Calculated properties

| crystal | case | theory | remark | ΔΔE_TS (covered − clean, each vs. gas phase) [eV] |
|---|---|---|---|---|
| the reaction CH3CH2I* → C2H5* + I* on Ru(0001) precovered with 0.6 cymene per nm² | 1.59 nm² cell, cymene: p-cymene | r2SCAN+rVV10//rev-vdW-DF2 | the same calculation in rev-vdW-DF2 missed its lab check on clean surfaces' barriers; the clean surface's cell may differ in width | 0.40 |